First-principles data

Within HSE06, In6TeO12 [R-3] is found to have a net magnetic moment μ of 0.00 μ_B/atom.

Within r2SCAN, Pd₃Ga₇ [Im3̄m] is found to have a net magnetic moment μ of 0.00 μ_B/atom.

MnGa₇Al₂₄N₃₂ [Cm] was studied in r2SCANh (remark: the magnetic order is undecided), where its net magnetic moment μ equals 0.06 μ_B/atom.

Within HSEsol, Ca₂Bi₂O₅ [P2₁/m] is found to have a net magnetic moment μ of 0.00 μ_B/atom.

V3O5 [P2/c] was studied in r2SCAN+U+rVV10, where its net magnetic moment μ equals 0.62 μ_B/atom.

Within r2SCAN, Hf₂Se₃ [Cc] is found to have a net magnetic moment μ of 0.00 μ_B/atom.

Within r2SCAN, Li₈Ta₇VO₂₄ [P1] is found to have a net magnetic moment μ of 0.00 μ_B/atom.

Within r2SCAN+rVV10, scandium(III) sulfide (Sc₂S₃) [Fddd] is found to have a net magnetic moment μ of 0.00 μ_B/atom.

Within r2SCAN, Y₂Ir₃Ge₅ [Ibam] is found to have a net magnetic moment μ of 0.00 μ_B/atom.

Ni2InSbO6 [R3] was studied in r2SCAN+rVV10, where its net magnetic moment μ equals 0.00 μ_B/atom.

ScIr₂Ga₇ [I4/mmm] was studied in r2SCAN+rVV10, where its net magnetic moment μ equals 0.00 μ_B/atom.

Bi₂CdS₄ [R3̄m] was studied in HSE06+D3, where its net magnetic moment μ equals 0.00 μ_B/atom.

Within r2SCAN+rVV10, TbMgSb [P4/nmm] (remark: 4f moments left out) is found to have a net magnetic moment μ of 0.00 μ_B/atom.

YZrRh2 [Fm-3m] was studied in r2SCAN, where its net magnetic moment μ equals 0.00 μ_B/atom.

Within r2SCAN+rVV10, Ag₂HgGeTe₃S [P1] is found to have a net magnetic moment μ of 0.00 μ_B/atom.

Within HSE06, In₇OsV₈O₃₂ [C2/m] (remark: the magnetic order is undecided) is found to have a net magnetic moment μ of 0.02 μ_B/atom.

Pb₄GeTeS₄ [R3m] was studied in r2SCAN+rVV10, where its net magnetic moment μ equals 0.00 μ_B/atom.

HfZn₃ [Cmcm] was studied in r2SCAN, where its net magnetic moment μ equals 0.00 μ_B/atom.

A-type praseodymium(III) oxide was studied in r2SCAN (remark: 4f moments left out), where its net magnetic moment μ equals 0.00 μ_B/atom.

Ca₂Zn₁₂Al₅ [R3̄m] was studied in r2SCAN, where its net magnetic moment μ equals 0.00 μ_B/atom.

Within r2SCAN, Lu₈Y₇MoO₁₈(O₂)₇ [Cm] is found to have a net magnetic moment μ of 0.06 μ_B/atom.

SrCo2V2O8 [I41cd] was studied in r2SCAN+U, where its net magnetic moment μ equals 0.00 μ_B/atom.

Within r2SCAN, Bi₃Nb₁₂WO₃₆ [P1] (remark: the magnetic order is undecided) is found to have a net magnetic moment μ of 0.06 μ_B/atom.

BiWSbO₆ [C2] was studied in HSEsol, where its net magnetic moment μ equals 0.00 μ_B/atom.